When KBa3Hf2NbO10 (Amm2) is calculated with r2SCAN, the mass density is 6.81 g/cc, the energy above the convex hull of competing phases is 16 meV/atom and the cohesive energy per atom is 6.53 eV atom⁻¹. We ran r2SCAN on Sn3CaF12 (C2/m) and found that its E_f is -2.94 eV atom⁻¹. When Be2Sr3O3Te2 (R32) is calculated with HSE06, the calculated VBM–CBM gap is 3.31 eV. When Os2Re2ZrY (021) (Cmc2_1) is calculated with r2SCAN, the specific surface energy is 2.59 J m⁻². We ran r2SCAN+U on the (101) surface of Cu2Al2O5 (Pna21) (remark: may be polar) and found that its specific surface energy is 1.46 J m⁻². We ran r2SCAN on Pb3Pd5 (Pmma) and found that its E_f is -0.28 eV atom⁻¹. We ran r2SCAN+rVV10 on TaBiLi2O6 (P2/c) and found that its net spin moment is 0.00 μ_B/atom. When ReAg3O6 (R-3) is calculated with r2SCAN, the mass density is 7.75 g/cc, the energy above the convex hull of competing phases is 172 meV/atom, the cohesive energy per atom is 4.06 eV atom⁻¹ and the DOS at EF is 0.21 per eV per atom.